{"compound": "(113) ordered Sn0.75Ge0.25 surface", "space_group": "P-4m2, #115", "method": "r2SCAN+rVV10", "surface energy [J/m2]": 0.81}
{"compound": "Ba16SbO15", "space_group": "Fmmm, #69", "method": "r2SCAN0", "net magnetic moment [μB/atom]": 0.00}
{"compound": "HoSbTe3", "space_group": "R-3m, #166", "method": "r2SCAN+rVV10", "volume [Å³/atom]": 33.6}
{"compound": "Al15Mg24BiN32", "space_group": "P1, #1", "method": "r2SCANh", "calculated band gap with spin-orbit coupling [eV]": 2.34, "density [g/cm³]": 3.45, "energy above competing phases [meV/atom]": 155}
{"compound": "Rb2WSe4", "space_group": "Pnma", "system": "(111) surface", "method": "r2SCAN+rVV10", "surface energy [J/m2]": 0.25}
{"compound": "(0001) shandite-type Tl2Pd3S2 surface", "method": "RPA, on RPBE's structures", "remark": "relaxed again to a volume 10% larger than its try's", "adsorption energy of OH in the RPA [eV]": 0.80, "adsorption energy of O in the RPA [eV]": 1.96, "adsorption energy of O less that of OH in the RPA [eV]": 1.16}
{"compound": "ScY3O6", "space_group": "R-3, #148", "method": "r2SCAN", "static dielectric constant": 13.1}
{"compound": "MnPt6Cu", "space_group": "Fm-3m", "method": "r2SCAN", "net magnetic moment [μB/atom]": 0.00}
{"compound": "MnI2", "space_group": "P-3m1", "system": "scheme: MBD-FI, parts: layers", "method": "HSE06+MBD-FI (on r2SCAN+rVV10's structures)", "exfoliation energy in HSE06+MBD-FI [meV/Å²]": 10.6}
{"compound": "PtSi3P2", "space_group": "P1, #1", "method": "r2SCAN", "density [g/cm³]": 5.50, "cohesive energy [eV/atom]": 4.85}
{"compound": "(010) Au5GeO4 surface", "space_group": "P21/c, #14", "method": "r2SCAN", "surface energy [J/m2]": 0.45}
{"compound": "α-quartz SiO2", "space_group": "P3221", "system": "interstitial Cu", "method": "r2SCAN, against HSE06's band edges", "defect's donor level, below the conduction-band bottom [eV]": 1.72, "defect's acceptor level, above the valence-band top [eV]": 6.06, "defect's deepest level, from the nearer band edge [eV]": 1.72}
{"compound": "UFeIr2", "space_group": "P4/mmm", "system": "(112) surface", "method": "r2SCAN", "work function [eV]": 3.59}
{"compound": "SnTi3N", "space_group": "Cmcm, #63", "method": "r2SCAN", "net magnetic moment [μB/atom]": 0.00}
{"compound": "distorted-rutile NbO2", "space_group": "I41/a, #88", "experiment": "band gap = 0.88 eV", "method": "evGW0", "calculated band gap [eV]": 1.37}
{"compound": "Ba2PI", "space_group": "R-3m", "method": "DD-r2SCANH with spin-orbit coupling", "excess of the least direct gap over the band gap by DD-r2SCANH [eV]": 0.00}